First-principles data

Tl8S3I2 (space group C2/m) | r2SCAN+rVV10 | heat of formation: -0.44 eV atom⁻¹
Al8Fe9Sc2 (space group R-3m) | r2SCAN | heat of formation: -0.33 eV atom⁻¹
GaIr4Sc5 (space group P4/mmm) | r2SCAN | heat of formation: -1.03 eV atom⁻¹
Ni2SnTe2 (space group P63/mmc) | r2SCAN+rVV10 | heat of formation: -0.29 eV atom⁻¹